DFT results

formula & symmetry & system & method & remark & result \\
\hline
O$_{5}$Pb$_{3}$Ti & P2$_{1}$, #4 & carriers: electrons & hybrid DFT (HSE06) & - & HSE06 conduction-band effective mass in the light-mass direction 1.08 m₀; effective mass m* of electrons along the axis of largest mass from the HSE06 hybrid functional 3.60 m₀; assured m*$_{DOS}$,e (HSE06) 2.33 m₀; electron complexity factor (HSE06) 2.2; assured HSE06 conduction-band complexity factor 2; HSE06 minimum direct CB1–CB2 splitting near the CBM 0.11 eV \\
rocksalt PbTe & - & carriers: electrons & hybrid DFT (HSE06) & - & HSE06 conduction-band effective mass in the light-mass direction 0.05 m₀; effective mass m* of electrons along the axis of largest mass from the HSE06 hybrid functional 0.05 m₀; assured m*$_{DOS}$,e (HSE06) 0.14 m₀; electron complexity factor (HSE06) 5.3; assured HSE06 conduction-band complexity factor 5.3; HSE06 minimum direct CB1–CB2 splitting near the CBM 1.33 eV \\
PbTi3O7 & P21/m & - & hybrid DFT (HSE06) & - & HSE06 conduction-band effective mass in the light-mass direction 1.34 m₀; HSE06 minimum direct CB1–CB2 splitting near the CBM 0.01 eV; assured HSE06 conduction-band complexity factor 2.9; assured m*$_{DOS}$,e (HSE06) 5.61 m₀; minimum vertical separation between the two lowest conduction bands near the CBM (HSE06, up to 5 eV) 0.01 eV; average effective mass of the heavier carrier (HSE06) 3.36 m₀ \\
InPrSr$_{2}$Te$_{5}$ & Cmc2$_{1}$, #36 & carriers: both & hybrid DFT (HSE06) & without spin-orbit coupling & HSE06 conduction-band effective mass in the light-mass direction 0.17 m₀; effective mass m* of electrons along the axis of largest mass from the HSE06 hybrid functional 10.09 m₀; conduction-band DOS effective mass from HSE06 0.54 m₀; assured m*$_{DOS}$,e (HSE06) 0.54 m₀; electron complexity factor (HSE06) 2.3; assured HSE06 conduction-band complexity factor 2.3 \\
chalcopyrite As$_{2}$MgSn & - & carriers: electrons & hybrid DFT (HSE06) & - & HSE06 conduction-band effective mass in the light-mass direction 0.10 m₀; effective mass m* of electrons along the axis of largest mass from the HSE06 hybrid functional 0.10 m₀; assured m*$_{DOS}$,e (HSE06) 0.09 m₀; electron complexity factor (HSE06) 0.9; assured HSE06 conduction-band complexity factor 0.9; HSE06 minimum direct CB1–CB2 splitting near the CBM 0.76 eV \\
Cd$_{3}$ClI$_{2}$P & Pm, #6 & carriers: both & hybrid DFT (HSE06) & - & HSE06 conduction-band effective mass in the light-mass direction 0.21 m₀; effective mass m* of electrons along the axis of largest mass from the HSE06 hybrid functional 0.24 m₀; conduction-band DOS effective mass from HSE06 0.21 m₀; assured m*$_{DOS}$,e (HSE06) 0.21 m₀; electron complexity factor (HSE06) 1; assured HSE06 conduction-band complexity factor 1 \\
MgO$_{4}$Zn$_{3}$ & Pmn2$_{1}$, #31 & carriers: both & hybrid DFT (HSE06) & - & HSE06 conduction-band effective mass in the light-mass direction 0.29 m₀; effective mass m* of electrons along the axis of largest mass from the HSE06 hybrid functional 0.30 m₀; assured m*$_{DOS}$,e (HSE06) 0.29 m₀; electron complexity factor (HSE06) 1; assured HSE06 conduction-band complexity factor 1; minimum vertical separation between the two lowest conduction bands near the CBM (HSE06, up to 5 eV) 4.35 eV \\
BiInO4 & P2/c & carriers: electrons & hybrid DFT (HSE06) & - & HSE06 conduction-band effective mass in the light-mass direction 0.15 m₀; effective mass m* of electrons along the axis of largest mass from the HSE06 hybrid functional 0.19 m₀; assured m*$_{DOS}$,e (HSE06) 0.16 m₀; electron complexity factor (HSE06) 1; assured HSE06 conduction-band complexity factor 1; minimum vertical separation between the two lowest conduction bands near the CBM (HSE06, up to 5 eV) 3.62 eV \\
N$_{2}$WY & P$\bar{1}$, #2 & carriers: electrons & hybrid DFT (HSE06) & - & HSE06 conduction-band effective mass in the light-mass direction 0.24 m₀; effective mass m* of electrons along the axis of largest mass from the HSE06 hybrid functional 0.79 m₀; assured m*$_{DOS}$,e (HSE06) 0.73 m₀; electron complexity factor (HSE06) 2.4; assured HSE06 conduction-band complexity factor 2.4; HSE06 minimum direct CB1–CB2 splitting near the CBM 0.08 eV \\
O$_{7}$Sb$_{2}$Sr$_{2}$ weberite & - & carriers: electrons & hybrid DFT (HSE06) & - & HSE06 conduction-band effective mass in the light-mass direction 0.32 m₀; effective mass m* of electrons along the axis of largest mass from the HSE06 hybrid functional 0.36 m₀; assured m*$_{DOS}$,e (HSE06) 0.34 m₀; electron complexity factor (HSE06) 1; assured HSE06 conduction-band complexity factor 1; minimum vertical separation between the two lowest conduction bands near the CBM (HSE06, up to 5 eV) 3.24 eV \\
Cu2GaBS4 & I-4 & carriers: electrons & hybrid DFT (HSE06) & - & HSE06 conduction-band effective mass in the light-mass direction 0.40 m₀; effective mass m* of electrons along the axis of largest mass from the HSE06 hybrid functional 0.82 m₀; assured m*$_{DOS}$,e (HSE06) 0.75 m₀; electron complexity factor (HSE06) 2; assured HSE06 conduction-band complexity factor 1.9; HSE06 minimum direct CB1–CB2 splitting near the CBM 0.03 eV \\
Ag$_{2}$CdGeSe$_{4}$ & Pna2$_{1}$, #33 & carriers: electrons & hybrid DFT (HSE06) & - & HSE06 conduction-band effective mass in the light-mass direction 0.12 m₀; effective mass m* of electrons along the axis of largest mass from the HSE06 hybrid functional 0.13 m₀; assured m*$_{DOS}$,e (HSE06) 0.12 m₀; electron complexity factor (HSE06) 0.9; assured HSE06 conduction-band complexity factor 0.9; HSE06 minimum direct CB1–CB2 splitting near the CBM 1.11 eV \\
CdGaSbTe & R3m, #160 & carriers: electrons & hybrid DFT (HSE06) & - & HSE06 conduction-band effective mass in the light-mass direction 0.03 m₀; effective mass m* of electrons along the axis of largest mass from the HSE06 hybrid functional 0.07 m₀; assured m*$_{DOS}$,e (HSE06) 0.04 m₀; electron complexity factor (HSE06) 0.9; assured HSE06 conduction-band complexity factor 0.9; HSE06 minimum direct CB1–CB2 splitting near the CBM 1.34 eV \\
Ag$_{2}$CdS$_{4}$Si & Pc, #7 & carriers: electrons & hybrid DFT (HSE06) & - & HSE06 conduction-band effective mass in the light-mass direction 0.22 m₀; effective mass m* of electrons along the axis of largest mass from the HSE06 hybrid functional 0.25 m₀; assured m*$_{DOS}$,e (HSE06) 0.23 m₀; electron complexity factor (HSE06) 1; assured HSE06 conduction-band complexity factor 1; HSE06 minimum direct CB1–CB2 splitting near the CBM 1.28 eV \\
F$_{3}$MoO & P2$_{1}$/c, #14 & carriers: electrons & hybrid DFT (HSE06) & without spin-orbit coupling & HSE06 conduction-band effective mass in the light-mass direction 6.37 m₀; effective mass m* of electrons along the axis of largest mass from the HSE06 hybrid functional 14.88 m₀; assured m*$_{DOS}$,e (HSE06) 6.50 m₀; electron complexity factor (HSE06) 1.5; assured HSE06 conduction-band complexity factor 1.5; HSE06 minimum direct CB1–CB2 splitting near the CBM 0.00 eV \\
TlIBr & I4/mmm & carriers: electrons & hybrid DFT (HSE06) & - & HSE06 conduction-band effective mass in the light-mass direction 0.30 m₀; effective mass m* of electrons along the axis of largest mass from the HSE06 hybrid functional 1.77 m₀; assured m*$_{DOS}$,e (HSE06) 0.87 m₀; electron complexity factor (HSE06) 1.5; assured HSE06 conduction-band complexity factor 1.5; HSE06 minimum direct CB1–CB2 splitting near the CBM 2 eV \\